Calculated properties

IrNi5 (space group Cm)
functional: PBEsol
softest optical mode frequency at q = 0 (negative if unstable): 115.0 cm⁻¹

HfTa2Al2 (space group P4/mbm)
functional: PBEsol
softest optical mode frequency at q = 0 (negative if unstable): 85.84 cm⁻¹

KCd2F5 (space group Immm)
functional: PBEsol
softest optical mode frequency at q = 0 (negative if unstable): 38.91 cm⁻¹

TaCo6Si6 (space group P6/mmm)
functional: PET-OMat-S (machine-learned potential)
softest optical mode frequency at q = 0 (negative if unstable): -88.87 cm⁻¹

SrMn2F6 (space group C2/m)
functional: PBEsol
remark: not the ground state
softest optical mode frequency at q = 0 (negative if unstable): 65.30 cm⁻¹

Rh3NiAl6 (space group P3m1)
functional: PBEsol
softest optical mode frequency at q = 0 (negative if unstable): 83.44 cm⁻¹

Sc2InAlN4 (space group P4mm)
functional: PBEsol
softest optical mode frequency at q = 0 (negative if unstable): -97.00 cm⁻¹

Ir5ZnAl4 (space group P4/mmm)
functional: PBEsol
softest optical mode frequency at q = 0 (negative if unstable): 64.51 cm⁻¹

Fr2HCl (space group R-3m)
functional: PET-MAD-S 1.6 (machine-learned potential)
softest optical mode frequency at q = 0 (negative if unstable): 28.61 cm⁻¹